RbGd2F7 (P4/mbm, No. 127)
functional: GGA-PBE
net moment: 0.0 μB per atom

Li4PdCdGe2 (P-4m2, No. 115)
functional: r²SCAN
net moment: 0.0 μB per atom

nickelskutterudite (NiAs3)
functional: r²SCAN
net moment: 0.0 μB per atom

V2SiB2 (P63/mmc, No. 194)
functional: r²SCAN
net moment: 0.4 μB per atom

Ta5Ga3 (I4/mcm, No. 140)
functional: r²SCAN
net moment: 0.0 μB per atom

Cs3IO4 (Imm2, No. 44)
functional: r2SCAN+rVV10
net moment: 0.0 μB per atom

triclinic K2Mo4O13
functional: r²SCAN
net moment: 0.0 μB per atom

ReIrSi2 (P21, No. 4)
functional: r2SCAN+rVV10
net moment: 0.0 μB per atom

LuNiP (F-43m)
functional: r²SCAN
net moment: 0.0 μB per atom

Nd2PdO4 (I4/mmm, No. 139)
functional: r²SCAN
remark: 4f moments left out
net moment: 0.0 μB per atom

Mg2NiCu3 (R-3m, No. 166)
functional: r²SCAN
net moment: 0.0 μB per atom

Li4Mg4Sn3 (P-3m1, No. 164)
functional: r²SCAN
net moment: 0.0 μB per atom

SrCa2Br6 (P321, No. 150)
functional: r2SCAN+rVV10
net moment: 0.0 μB per atom

Ba3(PO4)2 (R-3m, No. 166)
functional: GGA-PBE
net moment: 0.0 μB per atom

La4BiO4Br (Imma, No. 74)
functional: r²SCAN
net moment: 0.0 μB per atom

LuAlB8 (Cmmm)
functional: GGA-PBE
net moment: 0.0 μB per atom

K2CrIr3P4 (C222, No. 21)
functional: r²SCAN
net moment: 0.0 μB per atom

CuAu2RhO4 (C2/m, No. 12)
functional: r²SCAN
net moment: 0.0 μB per atom

EuCdSn (P63mc, No. 186)
functional: r²SCAN
net moment: 2.3 μB per atom

Mg2CoH5 (P4/nmm, No. 129)
functional: r2SCAN+rVV10
net moment: 0.0 μB per atom

HoHg2 (P6/mmm, No. 191)
functional: GGA-PBE
remark: 4f moments left out
net moment: 0.0 μB per atom

RbBi2IF6 (C2)
functional: r2SCAN+rVV10
net moment: 0.0 μB per atom

SrCoFeO4 (Cc, No. 9)
functional: r2SCAN+U
net moment: 0.1 μB per atom

Ac2InSe4Br (Pbam, No. 55)
functional: r2SCAN+rVV10
net moment: 0.0 μB per atom